{"compound": "P2 Sn1 Zr5", "space_group": "I4/mcm", "method": "r²SCAN", "Fermi-level DOS projected onto Zr 4d orbitals (per eV per Zr atom)": 1.09, "Fermi-level DOS projected onto Sn 5s orbitals (per eV per Sn atom)": 0.010, "Fermi-level DOS projected onto Sn 5p orbitals (per eV per Sn atom)": 0.13, "Fermi-level DOS projected onto P 3p orbitals (per eV per P atom)": 0.13}